First-principles data

According to DFT-PBEsol, Al2 Mn1 Ni3 (P4/mmm) has a lowest optical phonon frequency at Γ (imaginary shown as negative) of 140.8 cm^-1.
According to DFT-PBE, ordered Sn0.5Si0.5O2 (F-43m) has a lowest optical phonon frequency at Γ (imaginary shown as negative) of -140.6 cm^-1.
According to r2SCAN+rVV10, 1T-HfSe2 (P-3m1) has a lowest optical phonon frequency at Γ (imaginary shown as negative) of 105.6 cm^-1.
According to MACE-MPA-0 (machine-learned potential), Nb1 O8 Ti2 V1 (Cmm2) has a lowest optical phonon frequency at Γ (imaginary shown as negative) of 42.83 cm^-1.
According to PET-OMat-S (machine-learned potential), GeBi2SeTe3 (Imm2) has a lowest optical phonon frequency at Γ (imaginary shown as negative) of -66.67 cm^-1.
At the PET-OMAD-S (machine-learned potential) level, ordered CdS0.75Se0.25 (P3m1) shows a lowest optical phonon frequency at Γ (imaginary shown as negative) of 29.63 cm^-1.
At the SevenNet-0 (machine-learned potential) level, B2 Mg1 O6 Ti1 (R-3) shows a lowest optical phonon frequency at Γ (imaginary shown as negative) of 219.0 cm^-1.
According to DFT-PBEsol, Ge1 O6 Si2 (C2) (+4.5% shear strain between [010] and [100]) has a lowest optical phonon frequency at Γ (imaginary shown as negative) of 115.0 cm^-1.